DFT-PBEsol gives RhPt2Sn2 (P-3m1) an electronic DOS in a window of about ±0.2 eV centered on the Fermi energy of 0.564 states/eV per atom.